With DFT-PBEsol, we obtain for monoclinic MgIrO4 (001) in P21/c (7.5 Å film) a work function Φ of 5.78 eV. With HISS+SOC, we obtain for tetragonal In2GaAsSb2 (100) in I-4m2 (11.0 Å film) a computed direct band gap of 1.142 eV. With DFT (LDA), we obtain for a neutral Sn-on-Bi antisite in La6SnBi in P4/mmm (32-atom cell) a mean density of states in a window of roughly ±0.4 eV centred on E_F of 1.141 states/eV per atom. With optB88-vdW, we obtain for orthorhombic Ca2Pt3InGa4 in C222 a mean density of states in a window of roughly ±0.4 eV centred on E_F of 0.451 states/eV per atom. Calculations on a neutral Se vacancy defect (site 6 of 7) in monoclinic Cd7HgSe7Te in Cm (32-atom cell, from the pure elements) with DFT-r2SCAN yield a formation energy of 1.94 eV. With WC, we obtain for orthorhombic Zr2TaGe6 in C222 (remark: doubtful: it includes the strain energy of another functional's geometry) a formation energy from the elements of -0.50 eV/atom. Calculations on substitutional Hf on the Nb site in tetragonal SrNbIr in P4/nmm (1 in 8) with DFT-r2SCAN yield a substitutional energy of -0.71 eV. Calculations on hexagonal WCoGe (10-10) in P-62m (10.4 Å film) with r²SCAN+rVV10 (remark: doubtful: the cells may differ in a second way, such as a distortion that only some of them made, so their differences needn't come from the stated change) yield a magnetic moment per atom of 0.19 μ_B/atom. With PBEsol+SOC, we obtain for cubic YbCo2 in Fd-3m (remark: 4f moments left out) a mean density of states in a window of roughly ±0.4 eV centred on E_F of 1.230 states/eV per atom, a highest spin moment of any atom of 1.326 μ_B and a maximum absolute local orbital moment of 0.120 μ_B. With DFT-PBEsol, we obtain for substitutional P on the O site in cubic perovskite strontium ferrate(IV) (1 in 24) (remark: doubtful) a substitutional energy of 2.83 eV. With DFT-PBEsol, we obtain for monoclinic Ti4Co3Pd in C2/m a volume of 13.4 A^3/atom. With DFT-PBEsol, we obtain for a neutral Cu vacancy defect in tetragonal Pd6CuGa in P4/mmm (32-atom cell, from the pure elements) a formation energy of 1.62 eV. With DFT-PBEsol, we obtain for monoclinic Zr4Ga2Se3S5 in Cm a density ρ of 4.606 g/cc, an average distance from each atom to its closest neighbor of 2.636 Å, a lattice parameter a of 12.48 Å, a b-axis length of 7.203 Å, a c-axis length of 7.236 Å and an interaxial angle β in the conventional cell of 91.60 deg. Calculations on TiWRu3Co2Ni in I212121 with DFT-r2SCAN yield an average bond length from Ni to its 12 closest atoms of 2.630 Å. With SG4, we obtain for triclinic Ta10Nb3 (010) in P-1 (10.8 Å film) (remark: doubtful: it includes the strain energy of another functional's geometry) a surface energy γ of 2.99 J/m2. Calculations on monoclinic Ta2V2GaGe in C2/m with DFT-r2SCAN yield a K_0 of 199 GPa.